DFT results

NiSiAsP2 (space group Cm); r2SCAN; zz component of the Ni electric-field-gradient tensor in its principal axis system: 3.05 ×10²¹ V/m²; electric field gradient asymmetry η at the nickel nucleus: 0.42; unsigned quadrupole coupling constant (QCC) of Ni: 11.9 MHz; highest-frequency Ni NQR line: 6.14 MHz; zz component of the Si electric-field-gradient tensor in its principal axis system: -3.23 ×10²¹ V/m²; electric field gradient asymmetry η at the silicon nucleus: 0.10